{"compound": "clean rutile TiO2(110) surface after O → 2 Br exchange at 5.2 O sites per nm²", "system": "removal of one surface atom as TiBr4(g), 1.15 nm² supercell", "method": "r2SCAN+rVV10", "remark": "not checked against measurements; a rebuilt layer, which a real surface needn't reach; an upper bound; sensitive to the slab's thickness", "ΔE_removal at the most favorable site found, with any ligands drawn from the surface [eV]": 1.96}
{"compound": "bare Co(0001)", "system": "reaction MoCl3* → MoCl2* + Cl* (further dissociation; following MoCl5 → MoCl4* + Cl* and then MoCl4* → MoCl3* + Cl*; the grafted Mo is bonded to five Co of the surface), 0.84 nm² cell", "method": "transition-state theory on rev-vdW-DF2//r2SCAN+rVV10", "remark": "not checked against measurements; the reference surface isn't in its lowest form", "log10 of the rate constant in s⁻¹ from the start of the path at 100 °C": 10.7, "log10 of the rate constant in s⁻¹ from the start of the path at 200 °C": 11.1, "log10 of the rate constant in s⁻¹ from the start of the path at 300 °C": 11.4, "log10 of the rate constant in s⁻¹ from the start of the path at 400 °C": 11.6}
{"compound": "isolated system of one neutral argon atom and one neutral tantalum atom", "system": "most stable electronic state found, E = 0 for the dissociated atoms", "method": "scalar-relativistic LDA", "remark": "not checked against measurements; lacks spin-orbit coupling, which matters here", "V(r = 2.8 Å) [eV]": -0.063, "V(r = 3 Å) [eV]": -0.083, "V(r = 3.25 Å) [eV]": -0.087, "V(r = 3.5 Å) [eV]": -0.080}
{"compound": "amorphous WO3, OH coverage 4.1 nm⁻² (native WOx model)", "system": "reaction Hf(NMe2)4 → HfC8H24N4(H2)* (in which the surface's O-H bond parts, with what it took from the surface in brackets; Hf(NMe2)4 = tetrakis(dimethylamido)hafnium) at a full inhibitor layer of (dimethylamino)trimethylsilane (bound by SiMe3(NMe2) + H* → SiC3H9* + C2H7N; 2.7 per nm²), less one molecule per cell,, surface cell area 1.46 nm²", "method": "HSE06-D3(BJ)//r2SCAN+rVV10", "remark": "not checked against measurements; an unconfirmed saddle; one patch of a glass that a learned potential made", "energy of the transition state with respect to the separated reactants [eV]": 0.18, "ΔE‡ (from the adsorbed state) [eV]": 1.06}
{"compound": "R3m-phase InGaZnO4 doped on the In site at Ti/(Ti + In) = 25 at.% (3.1×10²¹ Ti atoms/cm³)", "system": "host crystal with unmixed Ga and Zn layers at its undoped r2SCAN lattice constants, regularly spaced neutral dopants, without spin-orbit effects", "method": "r2SCAN", "remark": "the same calculation in HSE06 missed its lab check; dopant states pin the Fermi level, so the carrier count is an estimate", "c-axis electron conductivity mass of the pristine host under equivalent rigid-band n-type doping [m₀]": 0.360, "m*_opt ⊥ c (undoped host, rigid bands, same n) [m₀]": 0.358}
{"compound": "corundum (Al2O3)", "system": "carbon dopant on an oxygen site (C_O), charge +3, C1 symmetry, local vibrational mode: the highest of 2", "method": "r2SCAN", "remark": "its lab check passed, but had no case like this", "harmonic vibrational frequency shift on substituting ¹³C for the defect's ¹²C [cm⁻¹]": -25.6, "harmonic isotopic shift on replacing ¹⁶O with ¹⁸O at a site 1.42 Å from the defect's C [cm⁻¹]": -13.4}
{"compound": "Ho-doped monoclinic Hf0.5Zr0.5O2 (P21/c) with Ho on 6.25% of cation sites and charge-compensating vacancies on 1.56% of O sites", "system": "zero pressure, one Hf15Zr15Ho2O63 SQS", "method": "r2SCAN+rVV10", "average effective coordination number of O": 3.4, "average bond distance of O to its bonded neighbors [Å]": 2.137}
{"compound": "Pd at the Cu Σ3 (111)[1-10] symmetric tilt GB (fcc)", "system": "solute concentration at the boundary of 1 atom/0.66 nm²", "method": "RPBE", "remark": "only its sign in r2SCAN was checked against measurements", "Rice-Wang embrittlement energy per solute atom, signed negative for embrittlers and positive for cohesion enhancers, solute at its lowest-energy site on either fracture surface [eV]": -0.14}
{"compound": "bixbyite In2O3", "system": "zinc–carbon defect pair (Zn_In–C_O), charge +3, C1 symmetry, local vibrational mode: the 2nd highest of 3", "method": "r2SCAN", "remark": "its lab check passed, but had no case like this", "harmonic frequency ω [cm⁻¹]": 1295, "harmonic vibrational wavenumber after ¹²C → ¹³C isotopic substitution of the defect's C [cm⁻¹]": 1266, "harmonic vibrational frequency with ¹⁸O substituted for ¹⁶O at an O site 1.29 Å from the defect C atom [cm⁻¹]": 1271}
{"compound": "Ni2Si", "space_group": "Pnma", "system": "Co on Ni's site, the 4c Ni site whose nearest neighbor is Si at 2.32 Å", "method": "r2SCAN + defect scattering theory", "remark": "not checked against measurements", "orientationally averaged specific residual resistivity (dilute limit) [μΩ cm per at.%]": 5.32, "dρ_0,a/dc (c → 0) [μΩ cm per at.%]": 5.65, "dilute-limit defect resistivity per at.% for current along b [μΩ cm per at.%]": 4.80, "specific residual resistivity along the c axis (dilute limit) [μΩ cm per at.%]": 5.51}
{"compound": "the reaction HCHO* → HCO* + H* on Al/Rh-terminated RhAl(110)", "method": "rev-vdW-DF2", "remark": "this method missed its lab check", "forward barrier E_a,fwd, referenced to the adsorbed reactant [eV]": 0.43, "apparent activation barrier, referenced to the gas-phase reactant [eV]": -0.80}
{"compound": "VAl3", "space_group": "I4/mmm", "system": "(101) surface, outer planes as cut: V/Al/Al/Al at depths of 0.0/0.9/1.7/2.6 Å, axes: 3.8 × 3.8 × 8.3 Å", "method": "r2SCAN+rVV10//rev-vdW-DF2", "remark": "not checked against measurements", "E_surf (at mid-range chemical potentials) [J m-2]": 2.91}
{"compound": "La in place of Zn at the 180° domain wall on (21-30) in wurtzite ZnO", "system": "an IDB* with a kink every 2½ cells, whose step moves those kinks, charge +1, one defect per 89 Å² of wall", "method": "r2SCAN+rVV10", "remark": "not checked against measurements; uncorrected for its images' field, which can attract the wall", "energy of attraction between the defect and the domain wall (negative if they repel) [eV]": 0.108, "magnitude of the defect energy difference between the two domains [eV]": 0.000}
{"compound": "Nb2N", "space_group": "P-31m, trigonal", "system": "cobalt diffusion by exchange with a vacancy, Nb-substitutional, in a pair with V_Nb, rich limits at Δμ_i = 0 or zero vacancy formation energy, whichever is reached first, without other compounds", "method": "PBEsol on r2SCAN geometries", "remark": "the same calculation in r2SCAN missed its lab check; a lower path may be missing; diffusion in real samples may be far faster", "Q with thermal equilibrium vacancies (Nb-rich limit) [eV]": 5.51, "Q with thermal equilibrium vacancies (N-rich limit) [eV]": 3.90}
{"compound": "cubic Y2O3", "space_group": "Ia-3", "system": "interstitial Na", "method": "DD-RSH-CAM", "remark": "this charge state isn't settled", "shortest Na–O bond length, q = +1 [Å]": 2.30, "shortest Na–O bond length, q = -1 [Å]": 2.30}
{"compound": "reaction [Fe(C2H3O2)(H2O)5]²⁺ ⇌ [Fe(C2H3O2)(OH)(H2O)4]⁺ + H⁺ in aqueous solution", "system": "ligand, in any protonation state: acetate", "method": "r2SCAN-D4/SMD//B3LYP-D4 with no outer waters and a literature proton hydration energy", "remark": "the same calculation in ωB97M-V/SMD missed its lab check; the method's mean absolute error on like measurements is 4.0 log units", "acid dissociation constant (pKa) at 25 °C": -1.9}